{"compound": "K2CoTe3O12", "space_group": "R-3m", "method": "r2SCAN+U", "total magnetic moment per atom [μ_B/atom]": 0.0}